Simulation summary

LAK on r2SCAN geometries gives an O vacancy (charge +1; the missing O was bonded to 4 Ga; nearest metals Ga at 1.9 Å, Ga at 2.3 Å, Ga at 2.3 Å, Ga at 2.4 Å and Ga at 3.2 Å) in a-InGaO (In:Ga = 1:2) (remark: not checked against measurements; a learned potential made the glass; this form is never the stable one in HSE06) an rms width of the whole ESR spectrum from In, Ga and H hyperfine coupling of 84.4 mT, an overall ESR hyperfine broadening from In, Ga and H nuclei (standard deviation σ, single dominant nucleus excluded) of 4.7 mT and an effective fraction of the ~180-atom cell over which the spin is delocalised (participation ratio) of 0.036.

LAK on r2SCAN geometries gives interstitial H (charge 0; as H on metal; nearest metals Zn at 1.9 Å, In at 2.7 Å, Ga at 2.9 Å, Ga at 3.2 Å and In at 3.2 Å) in non-crystalline InGaZnO4 (remark: not checked against measurements; a learned potential made the glass; the structure isn't a minimum in HSE06; this form is never the stable one in HSE06) an rms width of the whole ESR spectrum from In, Ga and H hyperfine coupling of 21.5 mT, an overall ESR hyperfine broadening from In, Ga and H nuclei (standard deviation σ, single dominant nucleus excluded) of 8.7 mT and an effective fraction of the ~170-atom cell over which the spin is delocalised (participation ratio) of 0.025.

HSE06 on r2SCAN geometries predicts that an O vacancy (charge +1; the missing O was bonded to 1 In, 1 Ga and 1 Zn; nearest metals In at 2.0 Å, Ga at 2.1 Å, Zn at 2.2 Å, Ga at 3.3 Å and Ga at 3.7 Å) in amorphous In-Ga-Zn oxide (In:Ga:Zn = 1:4:1) (remark: not checked against measurements; a learned potential made the glass; this form is never the stable one in HSE06) has an rms width of the whole ESR spectrum from In, Ga and H hyperfine coupling of 458.8 mT, an overall ESR hyperfine broadening from In, Ga and H nuclei (standard deviation σ, single dominant nucleus excluded) of 7.0 mT and an effective fraction of the ~170-atom cell over which the spin is delocalised (participation ratio) of 0.030.

HSE06 on r2SCAN geometries gives an O vacancy (charge +1; the missing O was bonded to 1 In, 1 Ga and 1 Zn; nearest metals Ga at 1.9 Å, Zn at 2.0 Å, In at 2.9 Å, Ga at 3.1 Å and Ga at 3.2 Å) in amorphous In-Ga-Zn oxide (In:Ga:Zn = 1:2:1) (remark: not checked against measurements; a learned potential made the glass; this form is never the stable one in HSE06) an rms width of the whole ESR spectrum from In, Ga and H hyperfine coupling of 95.6 mT, an overall ESR hyperfine broadening from In, Ga and H nuclei (standard deviation σ, single dominant nucleus excluded) of 7.3 mT and an effective fraction of the ~170-atom cell over which the spin is delocalised (participation ratio) of 0.028.

r²SCAN gives an O vacancy holding one H (charge 0; as H on metal; the missing O was bonded to 2 Ga and 1 Zn; nearest metals Ga at 1.9 Å, Zn at 2.5 Å, Ga at 2.7 Å, Zn at 3.1 Å and Zn at 3.2 Å) in amorphous oxide with a metal composition of In:Ga:Zn = 1:1:2 (remark: not checked against measurements; a learned potential made the glass; this form is never the stable one in HSE06) an rms width of the whole ESR spectrum from In, Ga and H hyperfine coupling of 83.1 mT, an overall ESR hyperfine broadening from In, Ga and H nuclei (standard deviation σ, single dominant nucleus excluded) of 5.8 mT and an effective fraction of the ~160-atom cell over which the spin is delocalised (participation ratio) of 0.030.

r²SCAN predicts that an O vacancy (charge +1; the missing O was bonded to 3 In and 1 Zn; nearest metals In at 2.2 Å, In at 2.3 Å, Zn at 2.6 Å, In at 2.6 Å and Ga at 3.3 Å) in amorphous oxide with a metal composition of In:Ga:Zn = 4:1:1 (remark: not checked against measurements; a learned potential made the glass; it may ionize in a larger cell; this form is never the stable one in HSE06) has an rms width of the whole ESR spectrum from In, Ga and H hyperfine coupling of 231.3 mT, an overall ESR hyperfine broadening from In, Ga and H nuclei (standard deviation σ, single dominant nucleus excluded) of 81.3 mT and an effective fraction of the ~170-atom cell over which the spin is delocalised (participation ratio) of 0.109.

HSE06 on r2SCAN geometries gives an O vacancy (charge +1; the missing O was bonded to 3 Ga; nearest metals Ga at 1.8 Å, Ga at 2.0 Å, Ga at 2.1 Å, Zn at 3.3 Å and Zn at 3.6 Å) in a-GaZnO (Ga:Zn = 1:1) (remark: not checked against measurements; a learned potential made the glass; this form is never the stable one in HSE06) an rms width of the whole ESR spectrum from In, Ga and H hyperfine coupling of 84.8 mT, an overall ESR hyperfine broadening from In, Ga and H nuclei (standard deviation σ, single dominant nucleus excluded) of 9.4 mT and an effective fraction of the ~160-atom cell over which the spin is delocalised (participation ratio) of 0.035.

r²SCAN gives an O vacancy (charge +1; the missing O was bonded to 2 In and 1 Ga; nearest metals In at 1.6 Å, In at 2.3 Å, Ga at 2.8 Å, Zn at 3.3 Å and Ga at 3.4 Å) in amorphous oxide with a metal composition of In:Ga:Zn = 1:3:2 (remark: not checked against measurements; a learned potential made the glass; this form is never the stable one in HSE06) an rms width of the whole ESR spectrum from In, Ga and H hyperfine coupling of 448.1 mT, an overall ESR hyperfine broadening from In, Ga and H nuclei (standard deviation σ, single dominant nucleus excluded) of 43.9 mT and an effective fraction of the ~170-atom cell over which the spin is delocalised (participation ratio) of 0.035.

HSE06 on r2SCAN geometries gives an O vacancy (charge +1; the missing O was bonded to 2 Ga and 1 Zn; nearest metals Ga at 1.9 Å, Ga at 1.9 Å, Zn at 2.6 Å, Ga at 3.1 Å and Ga at 3.3 Å) in a-GaZnO (Ga:Zn = 5:1) (remark: not checked against measurements; a learned potential made the glass; this form is never the stable one in HSE06) an rms width of the whole ESR spectrum from In, Ga and H hyperfine coupling of 41.7 mT, an overall ESR hyperfine broadening from In, Ga and H nuclei (standard deviation σ, single dominant nucleus excluded) of 27.7 mT and an effective fraction of the ~170-atom cell over which the spin is delocalised (participation ratio) of 0.043.

HSE06 on r2SCAN geometries predicts that interstitial H (charge 0; as H on metal; nearest metals Zn at 1.7 Å, Zn at 1.8 Å, Zn at 3.0 Å, Zn at 3.1 Å and Zn at 3.3 Å) in a-GaZnO (Ga:Zn = 1:5) (remark: not checked against measurements; a learned potential made the glass; this form is never the stable one in HSE06) has an rms width of the whole ESR spectrum from In, Ga and H hyperfine coupling of 11.7 mT, an overall ESR hyperfine broadening from In, Ga and H nuclei (standard deviation σ, single dominant nucleus excluded) of 1.1 mT and an effective fraction of the ~150-atom cell over which the spin is delocalised (participation ratio) of 0.055.

r²SCAN predicts that interstitial H (charge 0; with a neutral H atom or a hole on O) in a-GaZnO (Ga:Zn = 1:2) (remark: not checked against measurements; a learned potential made the glass; such forms are almost never the stable ones; some sites aren't minima in HSE06; some sites ionize in HSE06) has a square root of the second central moment of the full In, Ga and H EPR hyperfine pattern (mean over 8 sites) of 12.5 mT, a total In, Ga and H hyperfine broadening of the ESR signal (1σ), lowest of 8 sites of 5.2 mT, an rms width of the whole ESR spectrum from In, Ga and H hyperfine splittings (largest of 8 sites) of 18.0 mT and a 1σ variation in the total rms hyperfine broadening of the ESR spectrum by In, Ga and H nuclei over 8 sites of 4.2 mT.

HSE06 on r2SCAN geometries gives an O vacancy (charge +1; the missing O was bonded to 1 In and 2 Zn; nearest metals In at 1.4 Å, Zn at 2.5 Å, Zn at 2.8 Å, In at 3.0 Å and Zn at 3.2 Å) in amorphous oxide with a metal composition of In:Ga:Zn = 2:1:3 (remark: not checked against measurements; a learned potential made the glass; this form is never the stable one in HSE06) an rms width of the whole ESR spectrum from In, Ga and H hyperfine coupling of 433.0 mT, an overall ESR hyperfine broadening from In, Ga and H nuclei (standard deviation σ, single dominant nucleus excluded) of 6.5 mT and an effective fraction of the ~160-atom cell over which the spin is delocalised (participation ratio) of 0.032.

HSE06 on r2SCAN geometries predicts that an O vacancy holding one H (charge 0; with one electron trapped on metals) in amorphous oxide with a metal composition of In:Ga:Zn = 2:1:2 (remark: not checked against measurements; a learned potential made the glass; such forms are almost never the stable ones; most sites may ionize in a larger cell) has a square root of the second central moment of the full In, Ga and H EPR hyperfine pattern (mean over 5 sites) of 376.0 mT, a total In, Ga and H hyperfine broadening of the ESR signal (1σ), lowest of 5 sites of 104.0 mT, an rms width of the whole ESR spectrum from In, Ga and H hyperfine splittings (largest of 5 sites) of 718.4 mT and a 1σ variation in the total rms hyperfine broadening of the ESR spectrum by In, Ga and H nuclei over 5 sites of 267.4 mT.

r²SCAN predicts that an O vacancy holding one H (charge 0; as H on metal; the missing O was bonded to 2 Ga and 1 Zn; nearest metals Ga at 1.6 Å, Ga at 1.8 Å, Zn at 2.1 Å, Ga at 3.2 Å and Ga at 3.3 Å) in a-GaZnO (Ga:Zn = 2:1) (remark: not checked against measurements; a learned potential made the glass; this form is never the stable one in HSE06) has an rms width of the whole ESR spectrum from In, Ga and H hyperfine coupling of 52.3 mT, an overall ESR hyperfine broadening from In, Ga and H nuclei (standard deviation σ, single dominant nucleus excluded) of 32.1 mT and an effective fraction of the ~170-atom cell over which the spin is delocalised (participation ratio) of 0.048.

HSE06 on r2SCAN geometries gives an O vacancy holding one H (charge 0; as H on metal; the missing O was bonded to 1 In, 1 Ga and 1 Zn; nearest metals In at 1.9 Å, Zn at 2.1 Å, Ga at 2.3 Å, In at 3.3 Å and In at 3.4 Å) in amorphous oxide with a metal composition of In:Ga:Zn = 2:3:1 (remark: not checked against measurements; a learned potential made the glass; it may ionize in a larger cell; this form is never the stable one in HSE06) an rms width of the whole ESR spectrum from In, Ga and H hyperfine coupling of 142.5 mT, an overall ESR hyperfine broadening from In, Ga and H nuclei (standard deviation σ, single dominant nucleus excluded) of 35.8 mT and an effective fraction of the ~170-atom cell over which the spin is delocalised (participation ratio) of 0.021.

r²SCAN predicts that an O vacancy (charge +1; the missing O was bonded to 1 In, 1 Ga and 1 Zn; nearest metals Ga at 1.8 Å, Zn at 2.1 Å, In at 2.4 Å, Zn at 3.3 Å and Zn at 3.8 Å) in amorphous In-Ga-Zn oxide (In:Ga:Zn = 5:1:6) (remark: not checked against measurements; a learned potential made the glass; it may ionize in a larger cell; this form is never the stable one in HSE06) has an rms width of the whole ESR spectrum from In, Ga and H hyperfine coupling of 92.3 mT, an overall ESR hyperfine broadening from In, Ga and H nuclei (standard deviation σ, single dominant nucleus excluded) of 10.8 mT and an effective fraction of the ~160-atom cell over which the spin is delocalised (participation ratio) of 0.039.